IrS2 (Fd-3m); DFT-r2SCAN; density 7.21 g/cm³; energy above competing phases 211 meV/atom; cohesive energy 4.65 eV/atom; states at Fermi level 1.22 per eV per atom; vs observed: IrS2 (Pnma): cohesive energy 4.77 eV per atom; IrS2 (orthorhombic, Pnma): density 8.43 g/cm³
PdRhEu₂ (P2₁/m, No. 11); DFT-r2SCAN; formation energy -0.5 eV per atom
Al₂CaSiO₆ (C2, No. 5); DFT-r2SCAN; shear modulus 88 GPa; Young's modulus 222 GPa
MnS₂ (P3̄m1, No. 164); r2SCAN+rVV10 (remark: the magnetic order is undecided); largest atomic moment 3.00 μB; magnetisation 0.64 T; lead of parallel spins over the best other order 0.0 meV per magnetic atom; vs observed: MnS2 (pyrite, Pa-3): ordered moment 5 μB (for Mn)
Ru₂Mn₂Pb₃O₁₂ (P4̄m2, No. 115); r2SCAN+rVV10; formation energy -1.4 eV per atom
TiFeCs₂O₄ (Cmc2₁, No. 36); r2SCAN+U; formation energy -2.3 eV per atom
NaBeSb (P4/nmm); DFT-HSE06; computed band gap 1.0 eV
Fe₄Rb₁₃O₁₇ (P1, No. 1); r2SCAN+U; volume 20 Å³ per atom